When MgCoSi₂O₆ (space group #15) is calculated with r2SCAN+U, the average net Bader charge per Mg atom is 1.78 e, the average net Bader charge per Co atom is 1.44 e, the average net Bader charge per Si atom is 3.31 e and the average net Bader charge per O atom is -1.64 e.
We ran r²SCAN on La₂Mg₄RuAg (space group #38) and found that its average net Bader charge per La atom is 1.07 e, its average net Bader charge per Mg atom is 0.95 e, its average net Bader charge per Ru atom is -3.40 e and its average net Bader charge per Ag atom is -2.56 e.
We ran r²SCAN on rubidium (space group #70) and found that its average net Bader charge per Rb atom is 0.00 e.
We ran r²SCAN on Ba₇Ag₄Au (space group #8) and found that its average net Bader charge per Ba atom is 1.07 e, its average net Bader charge per Ag atom is -1.47 e and its average net Bader charge per Au atom is -1.58 e.
When Ta4SnGeC2 (space group P-6m2) is calculated with r²SCAN, the average net Bader charge per Ta atom is 1.44 e, the average net Bader charge per Sn atom is -0.70 e, the average net Bader charge per Ge atom is -1.00 e and the average net Bader charge per C atom is -2.02 e.
When La₂Co₂Sn₂C (space group #12) is calculated with r²SCAN, the average net Bader charge per La atom is 1.53 e, the average net Bader charge per Co atom is -0.40 e, the average net Bader charge per Sn atom is -0.54 e and the average net Bader charge per C atom is -1.18 e.
We ran r²SCAN on Hf₂In₃ (space group #43) and found that its average net Bader charge per Hf atom is 1.09 e and its average net Bader charge per In atom is -0.72 e.
We ran r²SCAN on Y5Ni2Pt (space group I4/mcm) and found that its average net Bader charge per Y atom is 1.38 e, its average net Bader charge per Ni atom is -1.89 e and its average net Bader charge per Pt atom is -3.09 e.
When C₉H₁₃NOS₂ (space group #11) is calculated with r2SCAN+rVV10, the average net Bader charge per C atom is 0.19 e, the average net Bader charge per H atom is 0.03 e, the average net Bader charge per O atom is -1.20 e, the average net Bader charge per N atom is -1.26 e and the average net Bader charge per S atom is 0.17 e.
When KLaSiSe₄ (space group #4) is calculated with r2SCAN+rVV10, the average net Bader charge per K atom is 0.84 e, the average net Bader charge per La atom is 1.87 e, the average net Bader charge per Si atom is 2.26 e and the average net Bader charge per Se atom is -1.24 e.
When Ti2Ni2Ag (space group P4/mbm) is calculated with r²SCAN, the average net Bader charge per Ti atom is 1.40 e, the average net Bader charge per Ni atom is -1.12 e and the average net Bader charge per Ag atom is -0.57 e.
When CsRb₂PuBr₆ (space group #14) is calculated with r2SCAN+U, the average net Bader charge per Cs atom is 0.86 e, the average net Bader charge per Rb atom is 0.87 e, the average net Bader charge per Pu atom is 1.96 e and the average net Bader charge per Br atom is -0.76 e.